Calculations on ScGaN₂ (R-3m) (ε_biax = +0.5% in the (10-10) plane) with PBE yield a strain normal to the (10-10) plane of -0.395 %.
With PBE, we obtain for ScFe₆Ga₆ (Immm) a magnetic moment of 0.81 μB/atom.
With PBEsol, we obtain for Pt₂GeSi (Pmc2₁) (-1.2% strain applied along the [001] axis) a lattice constant a of 3.682 Å, a lattice constant b of 6.019 Å, a lattice constant c of 5.591 Å, a density of 13.16 g/cm³, a mean distance to the nearest neighbour of 2.434 Å and a shortest distance from Ge to its first shell of neighbours of 2.489 Å.
Calculations on demicheleite-(Br) (BiSBr) (+0.75% strain applied along the [010] axis) with PBE+D3(BJ) yield a computed band gap of 1.87 eV. As measured, unstrained BiSBr (SbSI type, Pnma) has a band gap of 1.88 eV.
With SevenNet-l3i5 (machine-learned potential), we obtain for PtNi₃Al₄ (Pm) a lowest optical phonon at the zone centre (negative if imaginary) of 110.5 cm⁻¹.
Calculations on LaYAl2O6 (P4/mmm) with r2SCAN yield an electron effective mass of 0.51 m_e.
Calculations on Cs₂PbO₃ (Cmc2₁) (under uniaxial strain of +2% in the [001] direction, other dimensions fixed) with PBE yield a computed smallest direct gap of 1.396 eV.
With PBEsol, we obtain for PbVSe₃ (Pm-3m) (remark: not the ground state; doubtful) a magnetic moment of 0.24 μB/atom.
With MACE-MPA-0 (machine-learned potential), we obtain for Cs₂K₃CuO₂Te (P-4m2) a formation energy of -1.09 eV/atom.
With PET-OMat-S (machine-learned potential), we obtain for zinc-blende GaN (ε_biax = +2.4% in the (110) plane) an energy relative to the unstrained cell of 15.42 meV/atom and a mean in-plane stress, positive in tension of 8.438 GPa.
Calculations on ScBiAl2O6 (R3) (-1.6% uniaxial strain along [0001]) with mBJ yield a hole mass (harmonic mean over directions) of 1.691 m_e.
Calculations on ScLuIn₂O₆ (P-3m1) with PBE yield a volume of 13.7 Å³/atom.